Compound & Symmetry & Case & Theory & VBM depth below vacuum [eV] \\
\hline
Zr(SO4)2 & Pnma & (001) surface, ending in half a plane of O over O, SO2, O, Zr, S, O, 2 O, 2 O, O, S, Zr, O, SO2, O and 2 O, from the bulk band edges & r2SCAN meta-GGA & 8.74 \\
Ga2GeS & I-42d, No. 122 & (110) surface plane, Ga2GeS-terminated, with Ga2GeS beneath, from the bulk band edges & HSE06 hybrid DFT & 5.36 \\
CrN & Immm, No. 71 & (101) surface plane, N-terminated, with Cr beneath, from the bulk band edges & HSE06 hybrid DFT & 6.56 \\
BiSrLi & Pnma, No. 62 & (101) surface plane, Bi-terminated, with 2 Sr beneath, from the bulk band edges & r2SCAN+rVV10 & 3.10 \\
InAsO4·H2O & P-1, No. 2 & (001) surface plane, O-terminated, with O and InH beneath, from the bulk band edges & HSE06 hybrid DFT & 8.71 \\
C10H8CoN6O4S2 & P-1, No. 2 & (100) surface plane, H-terminated, with CO (out of CH2O) and H beneath, from the bulk band edges & HSE06 hybrid DFT & 5.23 \\
Ni4ZnO5 & C2/m, No. 12 & (010) surface plane, Ni4ZnO5-terminated, with Ni4ZnO5 beneath, from the bulk band edges & HSE06 hybrid DFT & 5.98 \\
Mo5Bi14O36 & C2, No. 5 & (100) surface plane, O-terminated, with BiO beneath, from the bulk band edges & r2SCAN meta-GGA & 6.66 \\
MgCa2BaSi2O8 & P-3, No. 147 & (10-10) surface plane, terminated by a half-occupied layer of BaMg, with O beneath, from the bulk band edges & HSE06 hybrid DFT & 5.66 \\
Sc2CdSe4 & Fd-3m, No. 227 & (111) surface plane, terminated by a half-occupied layer of Sc, with Cd beneath, from the bulk band edges & HSE06 hybrid DFT & 5.30 \\
Ca2HfSnN4 & P2/m & (10-1) surface, ending in CaHfN2 over N, from the bulk band edges & r2SCAN meta-GGA & 3.70 \\
LaBaBS4 & P21/m, No. 11 & (110) surface plane, B-terminated, with a half-occupied layer of S and S beneath, from the bulk band edges & r2SCAN meta-GGA & 6.08 \\
SnVO(PO4) & P-1 & (001) surface, ending in half a plane of SnO over SnO, from the bulk band edges & r2SCAN+U & 4.60 \\
PtLa2BaO5 & P4/mbm, No. 127 & (110) surface plane, terminated by a half-occupied layer of Ba2O2, with La beneath, from the bulk band edges & r2SCAN meta-GGA & 2.56 \\
WFeMn2O6 & P1, No. 1 & (001) surface plane, Fe-terminated, with 3 O beneath, from the bulk band edges & r2SCAN+U & 4.84 \\
perovskite CdCsF3 & - & (210) surface plane, terminated by F (out of CdF2), with Cs (out of CsF) and CdF2 beneath, from the bulk band edges & HSE06 hybrid DFT & 8.09 \\